DFT results

* CoVGe2 (P4/nmm), -1% biaxial strain in the (001) plane: PBEsol electronic density of states near the Fermi level (within about 0.2 eV) 0.760 states/eV per atom, elastic strain energy 2.792 meV per atom, mean biaxial stress (tension positive) -3.342 GPa
* AgInSeTe (R3m), -1.2% biaxial strain in the (0001) plane: r²SCAN V/N 31 Å^3/atom